First-principles data

Within RPBE//rev-vdW-DF2, the reaction C2H4* → 2 CH2* on Sc/Si-terminated ScSi(010) (axes c < a < b) (remark: the program warned about an electronic state) is found to have an intrinsic activation energy of the surface step, from the adsorbed reactant of 2.07 eV and a transition-state energy relative to the gas-phase reactant of 1.72 eV. Within DFT (r2SCAN), amorphous indium gallium oxide (2:1 In:Ga) with one O replaced by N (charge +1, as N bonded to an O, with O bonded to In at 2.15 Å, In at 2.30 Å, and N bonded to Ga at 1.87 Å, In at 2.17 Å, In at 2.31 Å) (remark: a learned potential made the glass) is found to have a bond length d(O-N) of 1.515 angstrom, a largest harmonic vibrational wavenumber with only the defect atoms free to move of 788 cm^-1, an AIM charge q(O) of that atom of -0.86 e and an AIM charge q(N) of that atom of -0.92 e. Within harmonic transition-state theory on r²SCAN+rVV10//rev-vdW-DF2, the Al(CH₃)Cl₂* fragmentation step giving AlCl₂* + CH₃* on an Ni(111) slab (remark: the same calculation in rev-vdW-DF2 missed its lab check on barriers; a bond is so stretched that an adsorbate may be little more than its pieces; no saddle, as the path falls straight to the products) is found to have a decadic logarithm of the forward rate coefficient in s⁻¹ at 200 °C of 9.7, a decadic logarithm of the forward rate coefficient in s⁻¹ at 300 °C of 10.1 and a decadic logarithm of the forward rate coefficient in s⁻¹ at 400 °C of 10.3. Within RPBE + transition-state theory with r²SCAN vibrations, Rh2Si (Pnma) (0.2 at.% excess Si) (remark: the same calculation in r2SCAN missed its lab check on diffusion in compounds; a lower path may exist) is found to have an activation energy for net-transport (non-tracer) diffusion of Si along the c axis at 300 °C of 1.24 eV, a log10 D_Si (cm²/s) at 100 °C, ∥ c, net transport, not tracer of -22.7, a log10 D_Si (cm²/s) at 300 °C, ∥ c, net transport, not tracer of -16.8 and a log10 D_Si (cm²/s) at 400 °C, ∥ c, net transport, not tracer of -15.1. Tetrakis(dimethylamido)hafnium adsorbed on a full inhibitor layer of hexamethyldisilazane (bound by SiMe3(NHSiMe3) + H* → SiC3H9* + SiC3H11N; 2.5 per nm²) on a-HfO₂ with an OH site density of 6.7 sites/nm² (surface cell area 1.19 nm²) was studied in transition-state theory on r²SCAN+rVV10 (remark: not checked against measurements; one patch of a glass that a learned potential made; with estimated vibrations), where its Arrhenius activation energy of molecular desorption at 250 °C equals 0.70 eV, its log10 of the attempt frequency for molecular desorption in s⁻¹ at 250 °C equals 19.1, its log10 of the first-order rate constant for molecular desorption in s⁻¹ at 150 °C equals 10.7 and its log10 of the first-order rate constant for molecular desorption in s⁻¹ at 250 °C equals 12.4. Within DFT-LDA, wurtzite-structure ZnO with 2.08% cation-site occupancy by titanium and 2.08% charge-compensating metal-site vacancies (zero stress, one Zn₄₆TiO₄₈ special quasirandom structure (SQS)) (remark: not checked against measurements) is found to have a longitudinal sound velocity v33^D of 6.38 km/s. Within LAK on r²SCAN geometries, an O atom (bonded to 2 In, 1 Ga and 1 Zn; 3.99 Å from the defect) at interstitial H (charge -1; as H on metal; nearest metals In at 2.1 Å, In at 2.2 Å, In at 2.2 Å, In at 2.9 Å and Zn at 2.9 Å) in amorphous In-Ga-Zn oxide (In:Ga:Zn = 5:1:6) (remark: such values missed their lab check; a learned potential made the glass; usually not the lowest form at this charge) is found to have a nuclear quadrupole coupling constant C_Q of ¹⁷O of -2.22 MHz. Within ωB97M-V/SMD//B3LYP-D4, the intermediate in the aqueous cleavage of the Si-H bond of SiH2F-H by OH⁻ (3 further explicit waters, etchant at 1 mol/L, associative path; at this point: adduct) is found to have a WBI of the Si–H bond to the leaving group of 0.89, a charge of the central Si in Knizia's intrinsic atomic orbital scheme of 1.07 e, an IAO partial charge of the leaving hydrogen atom of -0.23 e and a Si-O Wiberg bond order (new bond) of 0.47. Within ωB97M-V/SMD//B3LYP-D4, the aqueous cleavage of the Si-O bond of Si(CH3)3-OSi(OH)3 (a cluster model of a silylated oxide or low-k film) by water (helped by H2PO4⁻) (direct mechanism with no adduct intermediate, 3 additional explicit waters, etchant concentration 1 mol/L) (remark: this method missed its lab check) is found to have a ΔE‡_elec(gas) contribution to ΔG‡ (25 °C) of 76.7 kJ/mol, a ΔΔG‡_solv (continuum model, 25 °C) of -30.8 kJ/mol, a vibrational zero-point term in the activation Gibbs energy at T = 25 °C of 4.7 kJ/mol, a thermal enthalpy term ΔH‡_therm of the Gibbs energy of activation at 25 °C of -1.2 kJ/mol and a −TΔS‡ at 25 °C of 58.1 kJ/mol. Heusler SnPd₂Sc (No. 225) was studied in RPBE + Boltzmann transport with electron-phonon scattering (remark: the same calculation in r2SCAN missed its lab check on Hall coefficients for a constant mean free path), where its ordinary Hall effect (OHE) coefficient at 295 K (weak field, negative for electrons) equals 7.33 ×10⁻¹⁰ m³/C and its phonon-limited μH(295 K) equals 16 cm²/Vs. An O atom (bonded to W) of gaseous tetrachlorooxotungsten (WOCl4) (isolated molecule) was studied in RPBE ΔSCF on r²SCAN+rVV10 geometries (remark: its lab check passed, but lacked some of these elements), where its O 1s CEBE (vs. vacuum, calibrated to one measured line) equals 538.66 eV and its ΔBE(O 1s) vs. gas-phase H₂O (reference O bonded to 2 H) equals -1.24 eV. Within transition-state theory on HSE06-D3(BJ)//r²SCAN+rVV10, the reaction PH3(g) → PH2* + H* (dissociative adsorption) at two bonded surface atoms (bare Ge and bare Ge) on Si(110) surface with all other surface sites capped by H (1.25 nm² supercell) (remark: r2SCAN+rVV10 missed its lab check on barriers) is found to have a log10(k/s⁻¹) from the adsorbed state at 800 °C of 8.6 and a log10(k/s⁻¹) from the adsorbed state at 1000 °C of 9.2. the gas-phase ligand-exchange reaction TaF₅ + SiH₃N(CH₃)₂ → Ta(N(CH₃)₂)F₄ + SiH₃F was studied in ωB97M-V//ωB97X-D3(BJ) (remark: not checked against measurements; the saddle lies below the separated products), where its 298 K activation enthalpy for the singlet channel measured from the separated-reactant asymptote equals -31.3 kJ/mol. Within HSE06 on r²SCAN geometries, an O atom (bonded to 2 In and 1 Zn; to 2 In and 2 Zn without the defect; 2.70 Å from the defect) at an O vacancy holding one H (charge -1; as H on metal; the missing O was bonded to 1 In, 1 Ga and 2 Zn; nearest metals Zn at 1.9 Å, Zn at 2.1 Å, In at 2.7 Å, Ga at 2.7 Å and Zn at 3.1 Å) in a-InGaZnO₄ (remark: such values missed their lab check; a learned potential made the glass; metals trap two of the electrons, and in HSE06 such forms are almost never as stable as charge +1) is found to have a nuclear quadrupole coupling constant C_Q of ¹⁷O of 4.48 MHz. the reaction Si3H8* → SiH3SiHSiH3* + H* on Si-terminated CoSi2(111) precovered with 6.3 CH2CHCH2 per nm² (supercell area of 1.12 nm²) was studied in harmonic transition-state theory on RPBE//rev-vdW-DF2 (remark: the surface itself rearranges; the search may have missed a lower arrangement of the layer; the barrier may be too low, as DFT didn't follow the whole path; the reactant is unbound in this method, so this means little), where its decadic logarithm of the forward rate coefficient in s⁻¹ at 200 °C equals -18.7, its decadic logarithm of the forward rate coefficient in s⁻¹ at 300 °C equals -13.5 and its decadic logarithm of the forward rate coefficient in s⁻¹ at 400 °C equals -9.9. the isolated neutral B–Sc diatomic system (energies in the center-of-mass system, collision at zero impact parameter, lowest state found) was studied in scalar-relativistic ωB97M-V (remark: not checked against measurements), where its turning-point distance for a collision energy of 1000 eV equals 0.3045 angstrom and its turning-point distance for a collision energy of 3000 eV equals 0.1793 angstrom. CH3CH2CH adsorbed on Rh(211) was studied in RPBE//rev-vdW-DF2 (remark: the same calculation in rev-vdW-DF2 missed its lab check), where its reaction energy of formation from gaseous CH₄ and gaseous H₂ equals 2.46 eV. Within r²SCAN with semicore states, a Ga atom (bonded to 5 O at 1.78 to 2.06 Å) in a-Ga₂O₃ (quenched sample no. 2, free of defects) (remark: such values missed their lab check; a learned potential made the glass) is found to have a gallium-71 quadrupolar coupling C_Q of -13.0 MHz. Within BEEF-vdW on rev-vdW-DF2 geometries, an ordered monolayer of the carboxylic acid C11H5F17O2 (R-COOH → RCOO* + H*, R = 1H,1H,2H,2H-perfluorodecyl, H* on a surface anion) on clean monoclinic WO₃(001) (3.69 molecules per square nanometre, with 2 in the computational cell) (remark: not checked against measurements; protons moved, so the layer isn't quite the equation's product) is found to have an average reaction energy per adsorbate (uncoated surface and gas as reference, negative = favourable) of -1.76 eV. Within HSE06 on r²SCAN geometries, an O atom (neighbours In at 2.05 Å (which has 4 O), Zn at 2.06 Å (4 O), In at 2.16 Å (5 O), In at 2.38 Å (6 O); 2.68 Å from the defect) at interstitial H (charge 0; as H on metal; nearest metals Zn at 1.7 Å, Ga at 3.0 Å, Zn at 3.4 Å, In at 3.4 Å and In at 3.5 Å) in a-InGaZnO (In:Ga:Zn = 2:1:2) (remark: a learned potential made the glass; the structure isn't a minimum in HSE06; this form is never the stable one in HSE06) is found to have a ¹⁷O isotropic hfcc of -32.5 MHz, a ¹⁷O hyperfine coupling Axx (smallest-magnitude principal value) of -18.7 MHz, an oxygen-17 principal hyperfine parameter A of intermediate magnitude of -18.7 MHz and a principal ¹⁷O hyperfine coupling constant of largest magnitude of -60.1 MHz. An O atom (bonded to 3 In at 2.09 to 2.16 Å) in a-In-Zn-O (cation ratio In:Zn = 5:1) (quenched sample no. 2, free of defects) was studied in DFT (r2SCAN) (remark: such values missed their lab check; a learned potential made the glass), where its nuclear quadrupole coupling constant C_Q of ¹⁷O equals -1.87 MHz and its asymmetry parameter of the nuclear quadrupole interaction equals 0.84. a Ru adatom on Cu(111) was studied in r²SCAN+rVV10 (remark: this method missed its lab check on barriers), where its lowest hopping diffusion barrier equals 0.021 eV. The reaction Mo(cht)(CO)3 → C10H7MoO3* + H* (by C-H scission, on the surface's metal atoms; Mo(cht)(CO)3 = tricarbonyl(cycloheptatriene)molybdenum) at a full inhibitor layer of butylphosphonic acid (bound by BuPO3H2 → PC4H10O3* + ½ H2; 5.6 per nm²), less one molecule per cell, on clean TiN(100) (at a gas pressure of 10 Pa, in a 1.78 nm² simulation cell) was studied in transition-state theory on rev-vdW-DF2//r²SCAN+rVV10 (remark: not checked against measurements; from a constrained structure, not a true saddle; its electronic state is in doubt; with estimated vibrations), where its base-10 logarithm of the unimolecular rate constant from the adsorbed state in s⁻¹ at 250 °C equals -32.4. The reaction Si-N + HBr → Si-Br + H-N of one molecule with one Si-N bond in Si₂N₂O (amorphous) (single site selected for a low product, r(Si–N) = 1.87 Å, 1 O + 3 N on the attacked Si, 3 Si on the leaving N, angles to the bond 89°/153°) was studied in r²SCAN on r²SCAN+rVV10 geometries (remark: not checked against measurements; a learned potential made the glass), where its reactant complex energy with respect to the isolated molecule and the empty glass equals 0.86 eV.